Computed values

At the ωB97M-V//r2SCAN+rVV10 level, O2 adsorbed on α-cristobalite SiO2(101) with 4.9 single silanols per nm² (coverage 0.61 per nm², intact) (remark: the same calculation in r2SCAN+rVV10 missed its lab check) shows an Ead (negative values indicate attraction to the surface) of -0.14 eV. According to HSE06-D3//r2SCAN+rVV10, HfCl4 on Si(100)-(2×1) with each dimer atom capped by a single Cl (coverage 0.85 per nm², intact) (remark: not checked against measurements) has an Ead (negative values indicate attraction to the surface) of -0.44 eV.